DFT results

Q: What does DFT (r2SCAN) give for a-In-W-O (In:W = 5:1) containing an H_i defect (q = -1, d(H–In) = 1.87 Å, 1.97 Å, d_min(H···O) = 2.57 Å) (remark: a learned potential made the glass; this method's wavenumbers just missed their lab check)?
A: The highest H vibrational frequency in the harmonic approximation is 1461 cm⁻¹ and the net atomic charge of H from Bader analysis is -0.44 e.

Q: What does DFT (r2SCAN) give for an O vacancy holding one H in amorphous In-Sn oxide (In:Sn = 5:1) (charge +1, with H bonded to In at 1.90 Å, In at 2.04 Å, and 2.69 Å from the nearest O) (remark: a learned potential made the glass; this method's wavenumbers just missed their lab check)?
A: The highest H vibrational frequency in the harmonic approximation is 1272 cm⁻¹ and the net atomic charge of H from Bader analysis is -0.48 e.